When Au4Pt in I4/m, no. 87 is calculated with LDA, the electronic density of states near the Fermi level (within about 0.4 eV) is 0.358 states/eV per atom.

We ran r²SCAN on Mo6TaNb2 in C2/m, no. 12 and found that its crystallographic density D_x is 10.65 g/cm³, its average nearest-neighbor distance is 2.743 Å, its unit-cell parameter b is 4.509 Å, its lattice parameter c is 5.314 Å, its β (conventional cell) is 111.1 deg and its average distance from Mo to its 8 nearest neighbors is 2.762 Å.

We ran HISS on a (10-10)-oriented surface of BiSn2Cu3 in P6_3/mmc, no. 194 (t_film = 7.3 Å) (remark: doubtful: it includes the strain energy of another functional's geometry) and found that its surface energy is 0.57 J/m2.

We ran PBEsol+SOC on a (0 1 0)-oriented surface of Sn2CaSe3 in C2/m, no. 12 (t_film = 12.7 Å) (remark: doubtful: it includes the strain energy of another functional's geometry) and found that its surface energy is 0.47 J/m2.